## wurtzite AlN with Sc on 8.33% of the cation sites, (0001) film at -1% biaxial strain, one quasi-random Al44Sc4N48 cell
GGA-PBEsol results
remark: the same calculation in r2SCAN+rVV10 missed its lab check
optical permittivity perpendicular to c: 4.74
optical permittivity along c: 5.00